First-principles data

CdAl₂SiAs₄ (P4̄2m, no. 111)
functional: r2SCAN+rVV10
total magnetic moment per atom: 0.0 μ_B/atom

tetragonal Ta₅Si₃
functional: r2SCAN meta-GGA
formation energy from the elements: -0.7 eV atom⁻¹
measured: formation enthalpy -76 kcal/mol (298 K)

Mg3Si2Se6 (P-31c)
functional: r2SCAN+rVV10
crystal density: 4.01 g/cc
signed distance to the hull of all other phases (positive above): 3 meV/atom
cohesive energy E_c: 3.88 eV atom⁻¹

Cs₆Sb₂Se₇(101̄) (P2₁, no. 4)
functional: r2SCAN+rVV10
E_vac − E_CBM (semilocal DFT): 2.65 eV
depth of the valence band maximum below the vacuum level in semilocal DFT: 4.18 eV

SmNiSb₂(101) (P4/nmm, no. 129)
functional: RPBE
non-dissociative CO adsorption energy with the RPBE functional: -1.23 eV

Li₂SrB₁₄ (P4/mbm, no. 127)
functional: r2SCAN meta-GGA
shear modulus G: 116 GPa
tensile modulus: 278 GPa

MgZnSiO₄ (Imma, no. 74)
functional: HSE06 hybrid DFT
calculated energy gap: 5.2 eV

BaCa(O₂)₂ (P1̄, no. 2)
functional: a learned potential, harmonic, on a structure that the potential relaxed and DFT didn't
minimum optical mode frequency at Γ from a machine-learning force field (MLFF, imaginary modes negative): 101 cm-1
highest Γ-point phonon frequency without LO-TO splitting (machine-learning potential): 914 cm-1
lowest cell-doubling zone-boundary phonon frequency (MLIP, imaginary modes shown as negative): -99 cm-1
MLIP minimum phonon frequency ω_min (negative if imaginary, otherwise 0): -99 cm-1
maximum phonon frequency (machine-learning potential): 918 cm-1